Computed values

trigonal Se (P3221) / r²SCAN+D3(BJ) / modulus of rigidity (Hill average): 10.92 GPa / VRH Young's modulus: 27.57 GPa / stiffness matrix element C11: 20.72 GPa / stiffness matrix element C12: 7.60 GPa / stiffness matrix element C13: 19.72 GPa; vs measured: shear modulus = 9 GPa, Young's modulus = 23.4 GPa (hexagonal, isotropic average of single-crystal elastic constants, ultrasonics), C11 = 18.7 GPa (hexagonal, single crystal, 300 K), C12 = 7.1 GPa (hexagonal, single crystal, 300 K), C13 = 26.2 GPa (hexagonal, single crystal, 300 K)
tetragonal AlCu14Mn (P4/mmm, No. 123) / r2SCAN / formation enthalpy: -0.1 eV/atom